* wurtzite AlN (P63mc), Hf on Al's site, charge 0, spin 1/2, about Cs symmetry, nucleus: N with 3 Al at 1.87 to 1.90 Å and 1 Hf at 2.12 Å, 2.12 Å from the atom with the most spin: HSE06 isotropic ¹⁴N hyperfine coupling a 14.7 MHz, axial ¹⁴N hyperfine coupling b (A∥ = a + 2b) 1.35 MHz, quadrupole coupling eQVzz/h of ¹⁴N -0.81 MHz, field-gradient asymmetry η 0.01, net spin on the atom (in its Voronoi cell) 0.034 electrons, net s spin on the atom (in its PAW sphere) 0.005 electrons
* BN (F-43m), C on B's site next to Mg on B's site, charge +1, spin 1/2, about Cs symmetry, nucleus: N with 3 B at 1.52 to 1.53 Å and 1 Mg at 1.85 Å, with the most spin: HSE06 isotropic ¹⁴N hyperfine coupling a 23.8 MHz, axial ¹⁴N hyperfine coupling b (A∥ = a + 2b) 25.0 MHz, quadrupole coupling eQVzz/h of ¹⁴N 1.16 MHz, field-gradient asymmetry η 0.06, net spin on the atom (in its Voronoi cell) 0.437 electrons, net s spin on the atom (in its PAW sphere) 0.014 electrons
* alpha-alumina (R-3c), N_O–Zn_Al complex, charge 0, spin 1, about C1 symmetry, nucleus: N with 3 Al at 1.90 to 2.23 Å and 1 Zn at 2.28 Å, part of the defect and with the most spin: DD-PBE0 on HSE06 geometries isotropic ¹⁴N hyperfine coupling a 16.2 MHz, axial ¹⁴N hyperfine coupling b (A∥ = a + 2b) -20.3 MHz, quadrupole coupling eQVzz/h of ¹⁴N -6.38 MHz, net spin on the atom (in its Voronoi cell) 1.593 electrons
* wurtzite GaN (P63mc), Mn on Ga's site next to a vacancy of Ga, charge +1, spin 2, about C1 symmetry, nucleus: N with 3 Ga at 1.93 Å, 3.89 Å from the atom with the most spin: PBEsol on HSE06 geometries (remark: a state with opposed spins is lower; the ground state is unsure) isotropic ¹⁴N hyperfine coupling a 6.11 MHz, axial ¹⁴N hyperfine coupling b (A∥ = a + 2b) 7.20 MHz, quadrupole coupling eQVzz/h of ¹⁴N 2.46 MHz, net spin on the atom (in its Voronoi cell) 0.641 electrons
* ferroelectric orthorhombic hafnium oxide, N_O–N_O complex, charge -1, spin 1/2, on the O site with 3 Hf at a mean 2.10 Å and the O site with 4 Hf at a mean 2.18 Å, about C1 symmetry, nucleus: N with 4 Hf at 2.08 to 2.17 Å, part of the defect, 2.77 Å from the atom with the most spin: r2SCAN on HSE06 geometries (remark: this charge is never the stable one; the electron may be partly the host's own; in a test radical the isotropic part was over 25% off the all-electron value) isotropic ¹⁴N hyperfine coupling a 10.3 MHz, axial ¹⁴N hyperfine coupling b (A∥ = a + 2b) 3.81 MHz
* Si2N2O (Cmc21), Al on Si's site next to O on N's site, charge -1, spin 1/2, about C1 symmetry, nucleus: N with 3 Si at 1.72 to 1.75 Å, 1.75 Å from the atom with the most spin: DD-PBE0 on HSE06 geometries (remark: this charge is never the stable one) isotropic ¹⁴N hyperfine coupling a 27.1 MHz, axial ¹⁴N hyperfine coupling b (A∥ = a + 2b) 2.88 MHz, quadrupole coupling eQVzz/h of ¹⁴N -2.23 MHz, net spin on the atom (in its Voronoi cell) 0.062 electrons
* diamond (carbon), N_C–O_C complex, charge 0, spin 1/2, about Cs symmetry, nucleus: N with 3 C at 1.44 to 1.46 Å, part of the defect, 2.98 Å from the atom with the most spin: DD-PBE0 on HSE06 geometries isotropic ¹⁴N hyperfine coupling a 3.52 MHz, axial ¹⁴N hyperfine coupling b (A∥ = a + 2b) 0.46 MHz, quadrupole coupling eQVzz/h of ¹⁴N -8.05 MHz, net spin on the atom (in its Voronoi cell) 0.006 electrons
* beta-silicon nitride, Al_Si–Si_N complex, charge +1, spin 1/2, on the N site with 3 Si at a mean 1.73 Å, about C1 symmetry, nucleus: N with 2 Si at 1.68 to 1.71 Å and 1 Al at 1.79 Å, 2.67 Å from the atom with the most spin: PBEsol on HSE06 geometries (remark: this charge is never the stable one) isotropic ¹⁴N hyperfine coupling a 22.4 MHz, axial ¹⁴N hyperfine coupling b (A∥ = a + 2b) 4.89 MHz, net spin on the atom (in its Voronoi cell) 0.098 electrons
* magnesium oxide, Li_Mg–N_O complex, charge +1, spin 1/2, about C1 symmetry, nucleus: N with 1 O at 1.44 Å, 1 Li at 1.90 Å and 3 Mg at 2.01 to 2.32 Å, part of the defect and with the most spin: DD-PBE0 on HSE06 geometries (remark: this charge is never the stable one) isotropic ¹⁴N hyperfine coupling a 27.0 MHz, axial ¹⁴N hyperfine coupling b (A∥ = a + 2b) 38.2 MHz, quadrupole coupling eQVzz/h of ¹⁴N -8.87 MHz, net spin on the atom (in its Voronoi cell) 0.739 electrons
* HZO (Pc), N_O–Y_Zr complex, polar orthorhombic phase, Hf and Zr in alternate (001) planes, charge +3, spin 1/2, on the O site with 1 Hf and 2 Zr at a mean 2.11 Å, about C1 symmetry, nucleus: N with 2 O at 1.33 to 1.35 Å, 2 Hf at 2.25 to 2.72 Å and 1 Y at 2.35 Å, part of the defect and with the most spin: HSE06 isotropic ¹⁴N hyperfine coupling a 30.7 MHz, axial ¹⁴N hyperfine coupling b (A∥ = a + 2b) 34.3 MHz, quadrupole coupling eQVzz/h of ¹⁴N 4.82 MHz, field-gradient asymmetry η 0.34, net spin on the atom (in its Voronoi cell) 0.546 electrons, net s spin on the atom (in its PAW sphere) 0.017 electrons